Simulation summary

SnAlFe6 [P4/mmm, No. 123]
functional: OFR2
remark: doubtful: it includes the strain energy of another functional's geometry
E_form: -0.04 eV per atom

GaCdAg6 [P4/mmm, No. 123]
functional: r²SCAN+SOC
E_form: -0.01 eV per atom

Y2SeH4 [R-3m, No. 166]
functional: r²SCAN
E_form: -1.14 eV per atom

Mo2WS5Te [P3m1, No. 156]
functional: vdW-DF2
E_form: -0.73 eV per atom

Sn2CuV [P4/mmm, No. 123]
functional: optB88-vdW
remark: not the ground state; doubtful
E_form: 0.31 eV per atom

SrAuSn2 [Cmcm]
functional: MS-PBEl
remark: doubtful: it includes the strain energy of another functional's geometry
E_form: -0.64 eV per atom

SnGa2Si3O11 [P1, No. 1]
functional: MACE-MPA-0+D3(BJ) (machine-learned potential)
E_form: -2.41 eV per atom

ZrSiC2 [R3m, No. 160]
functional: SevenNet-0 (machine-learned potential)
E_form: -0.11 eV per atom

Ga3Co2V3 [P-62m, No. 189]
functional: GGA-PBEsol
E_form: -0.25 eV per atom

Nb2V2CN3 [Cmmm]
functional: GGA-PBEsol
E_form: -1.02 eV per atom

HfSnPtS6 [P-31c]
functional: rev-vdW-DF2
E_form: -0.84 eV per atom

TiSnO3 [I4/m, No. 87]
functional: MACE-MPA-0 (machine-learned potential)
E_form: -2.47 eV per atom